Computed values

Calculations on the reaction O-SiHCl2* + O3 → O-SiCl2(OOOH)* (oxidant's insertion; following O-H* + SiHCl3 → O-SiHCl2* + HCl; the grafted Si is bonded to one O of the surface) on hydroxylated α-cristobalite SiO₂(101) with 4.9 single silanols per nm² (in-plane supercell area 1.63 nm²) with transition-state theory on rev-vdW-DF2//r²SCAN+rVV10 (remark: not checked against measurements; its electronic state is in doubt; one determinant describes ozone poorly) yield a log10 of the rate of crossing the barrier in s⁻¹ (from the gas at 1 Torr, per free site, 100 °C) of 0.4, a log10 of the rate of crossing the barrier in s⁻¹ (from the gas at 1 Torr, per free site, 200 °C) of 0.7, a log10 of the rate of crossing the barrier in s⁻¹ (from the gas at 1 Torr, per free site, 300 °C) of 1.0, a log10 of the rate of crossing the barrier in s⁻¹ (from the gas at 1 Torr, per free site, 400 °C) of 1.2, a log10 of the rate constant of crossing the barrier in s⁻¹ (from the adsorbed state, 100 °C) of 7.9 and a log10 of the rate constant of crossing the barrier in s⁻¹ (from the adsorbed state, 200 °C) of 8.7.